N on O's site near the interface of amorphous HfO2 on amorphous InGa3Zn2O8, 2.3 Å into the amorphous InGa3Zn2O8 from interface 1 by HISS (remark: one site in one model; a metastable level in HSE06; the glass itself may hold the carrier; includes a wider rearrangement of the stack; its depth differs with its charge; the same calculation in HSE06 missed its lab check) -> transition level above valence band of amorphous InGa3Zn2O8 (+4/+3) 2.96 eV